Computed values

| crystal | case | theory | remark | ¹⁷O quadrupole coupling C_Q (eQV_zz/h) [MHz] |
|---|---|---|---|---|
| amorphous InGaZnO4 of low density (5.24 g/cm³) | O atom (bonded to 2 In, 1 Ga and 1 Zn at 1.93 to 2.27 Å), defect-free, quenched sample 2 | HSE06 on r2SCAN geometries | such values missed their lab check; a learned potential made the glass | 2.87 |